Relaxed structures from a DFT study of Ga on Al's site next to interstitial H in Al2O3 (C2/m)

They can include metastable forms, forms that only their symmetry keeps from distorting, and reference structures, such as a clean host or a free molecule. Many lattices were held, and may come from another functional. Learned potentials proposed many of the starting structures, and made any amorphous part.

A supercell with the defect (39 Al, 1 Ga, 1 H and 60 O atoms, charge -1), relaxed in r2SCAN:
101
Lattice="4.5511 -7.275 5.4425 -4.5511 -7.275 -5.4425 2.7066 0 -10.9108" pbc="T T T"
Al -1.17 -7.276 -14.733
O -0.674 -7.28 -13.049
Al -1.094 -8.697 -11.897
Al -0.996 -5.814 -11.912
O 0.742 -11.644 -11.305
O 0.75 -8.745 -11.266
O 0.786 -5.814 -11.263
O 0.745 -2.89 -11.278
O -1.195 -7.281 -10.516
Al 0.608 -10.168 -9.931
Al 0.601 -7.279 -9.889
Al 0.603 -4.364 -9.912
O 2.445 -13.098 -9.59
O 2.452 -10.182 -9.609
O 2.433 -7.271 -9.572
O 2.436 -4.359 -9.569
O 2.454 -1.455 -9.604
Al 3.372 -11.638 -9.292
Al 3.367 -8.729 -9.297
Al -2.525 -7.272 -9.309
Al 3.366 -5.817 -9.282
Al 3.376 -2.905 -9.296
O 0.334 -11.584 -8.849
O 0.295 -8.733 -8.77
O 0.289 -5.816 -8.769
O 0.264 -2.904 -8.828
O 3.858 -11.624 -7.609
O 3.753 -8.742 -7.592
O -2.126 -7.272 -7.592
O 3.763 -5.826 -7.58
O 3.753 -2.893 -7.586
Al 0.626 -11.795 -7.095
Al 0.697 -8.791 -7.062
Al 0.687 -5.835 -7.064
Ga 0.702 -2.841 -7.062
O 1.596 -10.272 -6.79
O 1.612 -7.303 -6.782
O 1.649 -4.4 -6.767
O 1.636 -1.299 -6.776
O 1.812 -13.083 -6.736
Al 3.436 -10.206 -6.463
Al 3.454 -7.286 -6.453
Al -2.435 -8.728 -6.448
Al -2.431 -5.818 -6.449
Al 3.472 -4.36 -6.449
O 5.292 -7.273 -5.863
O -0.633 -11.59 -5.751
O -0.608 -8.73 -5.822
O -0.606 -5.819 -5.82
O -0.648 -2.908 -5.774
O 3.346 -11.63 -5.086
O 3.295 -8.734 -5.116
O -2.588 -7.271 -5.085
O 3.301 -5.824 -5.077
O 3.301 -2.897 -5.106
Al -0.756 -10.196 -4.46
Al 5.16 -8.734 -4.508
Al -0.76 -7.283 -4.464
Al 5.139 -5.821 -4.461
Al -0.769 -4.355 -4.451
O 1.076 -7.29 -4.151
O 1.072 -4.345 -4.15
O 1.078 -13.092 -4.129
O 1.09 -10.184 -4.121
O 1.084 -1.455 -4.123
Al 2.033 -11.64 -3.862
Al 1.981 -5.817 -3.851
Al 2.031 -8.731 -3.844
Al 2.026 -2.906 -3.845
O 4.882 -7.331 -3.404
O -1.092 -11.642 -3.301
O -1.07 -8.74 -3.327
O -1.04 -5.821 -3.32
O -1.081 -2.898 -3.314
O 2.426 -11.636 -2.144
O 2.423 -8.724 -2.133
O 2.201 -5.819 -2.124
O 2.424 -2.916 -2.137
H 4.243 -5.81 -1.924
Al 5.172 -7.093 -1.653
Al -0.662 -11.646 -1.612
Al -0.687 -8.743 -1.618
Al -0.628 -5.818 -1.613
Al -0.684 -2.893 -1.612
O 0.282 -13.094 -1.322
O 0.269 -10.189 -1.333
O 0.244 -7.305 -1.295
O 0.246 -4.333 -1.293
O 0.275 -1.447 -1.331
Al 2.103 -10.183 -1
Al 2.092 -7.282 -0.979
Al 2.094 -4.356 -0.98
O 3.917 -7.321 -0.308
O 1.953 -11.651 0.361
O 1.933 -8.733 0.365
O 1.939 -5.817 0.38
O 1.945 -2.895 0.363
Al 3.784 -8.715 0.993
Al 3.777 -5.818 0.99
O 3.46 -7.268 2.143
Al 3.89 -7.268 3.833

A supercell with the defect (39 Al, 1 Ga, 1 H and 60 O atoms, charge -1), relaxed in HSE06:
101
Lattice="4.5511 -7.275 5.4425 -4.5511 -7.275 -5.4425 2.7066 0 -10.9108" pbc="T T T"
Al -1.171 -7.276 -14.733
O -0.677 -7.28 -13.048
Al -1.096 -8.697 -11.897
Al -0.996 -5.814 -11.913
O 0.741 -11.644 -11.308
O 0.75 -8.746 -11.268
O 0.784 -5.813 -11.265
O 0.745 -2.889 -11.28
O -1.195 -7.282 -10.513
Al 0.609 -10.168 -9.931
Al 0.601 -7.279 -9.889
Al 0.603 -4.363 -9.911
O 2.448 -13.098 -9.59
O 2.454 -10.182 -9.61
O 2.434 -7.272 -9.574
O 2.437 -4.359 -9.571
O 2.456 -1.455 -9.605
Al 3.371 -11.638 -9.292
Al 3.366 -8.729 -9.297
Al -2.527 -7.272 -9.308
Al 3.363 -5.817 -9.281
Al 3.375 -2.905 -9.296
O 0.34 -11.585 -8.85
O 0.3 -8.733 -8.77
O 0.295 -5.815 -8.769
O 0.271 -2.904 -8.825
O 3.856 -11.623 -7.608
O 3.748 -8.742 -7.591
O -2.129 -7.272 -7.591
O 3.757 -5.826 -7.579
O 3.749 -2.894 -7.585
Al 0.628 -11.796 -7.096
Al 0.699 -8.792 -7.062
Al 0.691 -5.835 -7.063
Ga 0.706 -2.842 -7.063
O 1.595 -10.272 -6.79
O 1.611 -7.304 -6.78
O 1.646 -4.396 -6.766
O 1.633 -1.304 -6.776
O 1.812 -13.083 -6.734
Al 3.434 -10.206 -6.462
Al 3.454 -7.287 -6.452
Al -2.436 -8.728 -6.448
Al -2.432 -5.818 -6.45
Al 3.471 -4.36 -6.448
O 5.291 -7.273 -5.865
O -0.634 -11.592 -5.753
O -0.608 -8.73 -5.825
O -0.606 -5.819 -5.823
O -0.646 -2.907 -5.781
O 3.346 -11.629 -5.083
O 3.295 -8.734 -5.113
O -2.587 -7.271 -5.084
O 3.301 -5.824 -5.073
O 3.301 -2.897 -5.103
Al -0.756 -10.197 -4.46
Al 5.161 -8.735 -4.507
Al -0.76 -7.283 -4.464
Al 5.14 -5.821 -4.46
Al -0.768 -4.354 -4.452
O 1.076 -7.29 -4.151
O 1.079 -13.092 -4.13
O 1.09 -10.184 -4.122
O 1.072 -4.345 -4.15
O 1.085 -1.455 -4.123
Al 2.03 -11.641 -3.862
Al 2.028 -8.731 -3.844
Al 1.978 -5.817 -3.85
Al 2.024 -2.906 -3.844
O 4.888 -7.33 -3.405
O -1.089 -11.642 -3.302
O -1.067 -8.74 -3.328
O -1.036 -5.82 -3.322
O -1.077 -2.897 -3.316
O 2.421 -11.637 -2.144
O 2.418 -8.723 -2.133
O 2.2 -5.819 -2.122
O 2.421 -2.916 -2.136
H 4.238 -5.811 -1.93
Al 5.176 -7.094 -1.654
Al -0.661 -11.646 -1.612
Al -0.686 -8.742 -1.618
Al -0.627 -5.818 -1.614
Al -0.683 -2.892 -1.614
O 0.281 -13.094 -1.321
O 0.268 -10.189 -1.333
O 0.242 -7.304 -1.296
O 0.245 -4.333 -1.293
O 0.274 -1.447 -1.331
Al 2.103 -10.183 -1.001
Al 2.092 -7.282 -0.979
Al 2.093 -4.356 -0.979
O 3.916 -7.32 -0.31
O 1.955 -11.65 0.362
O 1.934 -8.733 0.366
O 1.939 -5.817 0.382
O 1.945 -2.896 0.364
Al 3.785 -8.714 0.992
Al 3.777 -5.818 0.99
O 3.463 -7.268 2.143
Al 3.891 -7.268 3.833

A supercell with the defect (39 Al, 1 Ga, 1 H and 60 O atoms, charge -1), relaxed in PBEsol:
101
Lattice="4.5511 -7.275 5.4425 -4.5511 -7.275 -5.4425 2.7066 0 -10.9108" pbc="T T T"
Al -1.166 -7.277 -14.73
O -0.652 -7.281 -13.046
Al -1.092 -8.699 -11.896
Al -0.988 -5.816 -11.909
O 0.744 -11.643 -11.295
O 0.752 -8.743 -11.257
O 0.793 -5.815 -11.254
O 0.746 -2.892 -11.267
O -1.196 -7.279 -10.525
Al 0.607 -10.167 -9.932
Al 0.602 -7.279 -9.89
Al 0.603 -4.364 -9.91
O 2.44 -13.098 -9.585
O 2.449 -10.183 -9.604
O 2.433 -7.272 -9.567
O 2.434 -4.359 -9.564
O 2.449 -1.456 -9.6
Al 3.377 -11.639 -9.288
Al 3.375 -8.73 -9.294
Al -2.521 -7.271 -9.308
Al 3.373 -5.817 -9.279
Al 3.384 -2.905 -9.294
O 0.313 -11.582 -8.848
O 0.278 -8.732 -8.771
O 0.272 -5.816 -8.772
O 0.243 -2.905 -8.822
O 3.882 -11.624 -7.605
O 3.773 -8.743 -7.587
O -2.11 -7.272 -7.59
O 3.782 -5.825 -7.576
O 3.776 -2.893 -7.583
Al 0.624 -11.795 -7.095
Al 0.695 -8.792 -7.063
Al 0.684 -5.833 -7.067
Ga 0.703 -2.841 -7.064
O 1.6 -10.274 -6.792
O 1.616 -7.303 -6.785
O 1.651 -4.394 -6.771
O 1.638 -1.303 -6.78
O 1.816 -13.085 -6.741
Al 3.438 -10.207 -6.461
Al 3.457 -7.285 -6.452
Al -2.434 -8.727 -6.449
Al -2.43 -5.818 -6.449
Al 3.475 -4.358 -6.448
O 5.293 -7.272 -5.853
O -0.606 -8.729 -5.816
O -0.604 -5.819 -5.814
O -0.641 -2.908 -5.775
O -0.631 -11.59 -5.748
O 3.346 -11.633 -5.093
O 3.294 -8.737 -5.122
O -2.591 -7.27 -5.093
O 3.298 -5.823 -5.085
O 3.3 -2.895 -5.114
Al -0.758 -10.193 -4.459
Al 5.157 -8.736 -4.506
Al -0.762 -7.283 -4.466
Al 5.135 -5.821 -4.458
Al -0.77 -4.356 -4.455
O 1.073 -7.293 -4.153
O 1.068 -4.343 -4.152
O 1.073 -13.092 -4.128
O 1.086 -10.184 -4.119
O 1.08 -1.454 -4.12
Al 2.037 -11.641 -3.861
Al 1.98 -5.817 -3.855
Al 2.036 -8.731 -3.841
Al 2.032 -2.905 -3.843
O 4.861 -7.333 -3.403
O -1.113 -11.641 -3.305
O -1.089 -8.739 -3.331
O -1.053 -5.82 -3.323
O -1.099 -2.898 -3.32
O 2.441 -11.638 -2.142
O 2.439 -8.723 -2.13
O 2.198 -5.818 -2.124
O 2.442 -2.915 -2.134
H 4.214 -5.811 -1.929
Al 5.17 -7.096 -1.653
Al -0.667 -11.646 -1.614
Al -0.694 -8.743 -1.62
Al -0.625 -5.818 -1.616
Al -0.692 -2.892 -1.615
O 0.284 -13.094 -1.324
O 0.271 -10.189 -1.336
O 0.247 -7.308 -1.294
O 0.249 -4.329 -1.291
O 0.277 -1.447 -1.335
Al 2.106 -10.183 -1.002
Al 2.094 -7.283 -0.979
Al 2.096 -4.354 -0.98
O 3.92 -7.321 -0.303
O 1.953 -11.65 0.353
O 1.934 -8.736 0.357
O 1.939 -5.816 0.371
O 1.945 -2.893 0.354
Al 3.783 -8.717 0.993
Al 3.776 -5.817 0.987
O 3.439 -7.267 2.14
Al 3.884 -7.267 3.831

A supercell with the defect (39 Al, 1 Ga, 1 H and 60 O atoms, charge -1), relaxed in RPBE:
101
Lattice="4.5511 -7.275 5.4425 -4.5511 -7.275 -5.4425 2.7066 0 -10.9108" pbc="T T T"
Al -1.167 -7.276 -14.729
O -0.635 -7.28 -13.052
Al -1.086 -8.697 -11.901
Al -0.983 -5.815 -11.916
O 0.749 -11.644 -11.293
O 0.757 -8.744 -11.255
O 0.798 -5.815 -11.252
O 0.751 -2.892 -11.267
O -1.199 -7.278 -10.525
Al 0.6 -10.167 -9.927
Al 0.596 -7.279 -9.884
Al 0.598 -4.364 -9.908
O 2.435 -13.099 -9.579
O 2.444 -10.183 -9.598
O 2.429 -7.271 -9.563
O 2.431 -4.358 -9.559
O 2.445 -1.455 -9.593
Al 3.375 -11.64 -9.288
Al 3.373 -8.73 -9.295
Al -2.52 -7.272 -9.309
Al 3.373 -5.816 -9.28
Al 3.383 -2.904 -9.295
O 0.291 -11.582 -8.843
O 0.261 -8.732 -8.766
O 0.256 -5.815 -8.767
O 0.223 -2.905 -8.824
O 3.897 -11.623 -7.611
O 3.789 -8.742 -7.594
O -2.094 -7.271 -7.595
O 3.799 -5.826 -7.583
O 3.791 -2.892 -7.589
Al 0.623 -11.796 -7.095
Al 0.695 -8.793 -7.063
Al 0.683 -5.836 -7.066
Ga 0.704 -2.839 -7.064
O 1.603 -10.274 -6.798
O 1.618 -7.304 -6.791
O 1.657 -4.402 -6.776
O 1.645 -1.294 -6.784
O 1.822 -13.083 -6.749
Al 3.442 -10.207 -6.467
Al -2.429 -8.727 -6.454
Al 3.461 -7.286 -6.458
Al -2.426 -5.818 -6.454
Al 3.481 -4.36 -6.454
O 5.298 -7.273 -5.851
O -0.602 -8.729 -5.815
O -0.6 -5.819 -5.812
O -0.642 -2.909 -5.767
O -0.626 -11.589 -5.746
O 3.341 -11.633 -5.096
O 3.288 -8.736 -5.127
O -2.596 -7.27 -5.093
O 3.294 -5.824 -5.087
O 3.294 -2.895 -5.118
Al -0.762 -10.194 -4.455
Al 5.152 -8.735 -4.504
Al -0.766 -7.283 -4.461
Al 5.129 -5.821 -4.453
Al -0.775 -4.356 -4.448
O 1.071 -13.092 -4.125
O 1.085 -10.184 -4.114
O 1.07 -7.293 -4.148
O 1.066 -4.343 -4.147
O 1.078 -1.455 -4.115
Al 2.038 -11.641 -3.862
Al 1.981 -5.817 -3.857
Al 2.038 -8.731 -3.842
Al 2.032 -2.906 -3.843
O 4.84 -7.334 -3.398
O -1.127 -11.641 -3.3
O -1.103 -8.74 -3.326
O -1.068 -5.821 -3.318
O -1.114 -2.898 -3.313
O 2.456 -11.638 -2.147
O 2.455 -8.724 -2.135
O 2.216 -5.819 -2.13
O 2.458 -2.916 -2.139
H 4.231 -5.809 -1.915
Al 5.169 -7.091 -1.652
Al -0.667 -11.647 -1.614
Al -0.694 -8.743 -1.62
Al -0.626 -5.818 -1.615
Al -0.69 -2.892 -1.614
O 0.287 -13.094 -1.329
O 0.274 -10.189 -1.341
O 0.25 -7.308 -1.3
O 0.252 -4.33 -1.297
O 0.28 -1.447 -1.339
Al 2.109 -10.184 -1.005
Al 2.099 -7.283 -0.984
Al 2.102 -4.354 -0.986
O 3.924 -7.323 -0.302
O 1.946 -11.652 0.353
O 1.928 -8.735 0.356
O 1.935 -5.816 0.369
O 1.94 -2.893 0.353
Al 3.777 -8.716 0.999
Al 3.772 -5.818 0.991
O 3.425 -7.267 2.145
Al 3.884 -7.267 3.831
